Calculated properties

r2SCAN + spin-orbit coupling predicts that K4TiO4 (P-1) has a valence spin splitting of 0.00 meV, a valence spin splitting coefficient α of 0.00 eV Å, a conduction spin splitting of 0.00 meV and a conduction spin splitting coefficient α of 0.00 eV Å.
r2SCAN + spin-orbit coupling predicts that rhombohedral SrAc$_{2}$HfO$_{6}$ (R3, #146) has a valence spin splitting of 70 meV, a conduction spin splitting of 5 meV and a conduction spin splitting coefficient α of 0.23 eV Å.